DFT results

With DFT (PBE), we obtain for RuV in Pm-3m (lattice fixed to that of VFe) a near-Fermi-level density of states (DOS, window half-width ≈ 0.2 eV) of 1.332 states/eV per atom and a mean Fermi velocity ⟨vF⟩ of 3.606 10⁵ m/s.
Calculations on Co4V2TiZrSi4 in Pm (-2% (001) biaxial strain) with r2SCAN meta-GGA yield a near-Fermi-level density of states (DOS, window half-width ≈ 0.4 eV) of 0.699 states/eV per atom, an elastic strain energy of 11.96 meV atom⁻¹ and an average of the two in-plane principal stresses (tension taken as positive) of -7.704 GPa.
With DFT (PBEsol), we obtain for LaCuOSe in P4/nmm (-2.4% biaxial strain in the (001) plane, other dimensions held) a static εr of 17.9.
Calculations on an atomically thin sheet of GaS (lattice fixed to that of GaSe) with rev-vdW-DF2 yield an electron band mass of 0.18 m_0.